Calculations on Au3In3BiSb2 (P3m1) with MS-B86bl yield a calculated band gap of 0.00 eV.
Calculations on the (010) surface of Br1 I1 Li2 (Cm, monoclinic) (6.5 Å film) with GW (G0W0 from PBE) (remark: doubtful) yield a calculated band gap of 7.37 eV.
Calculations on Cu1 Sn2 (Fm-3m, cubic) with HSEsol yield a calculated band gap of 0.00 eV.
With sX-LDA, we obtain for the (11-20) surface of Ac1 Se2 Tl1 (R-3m, rhombohedral) (4.5 Å film) a calculated band gap of 2.46 eV.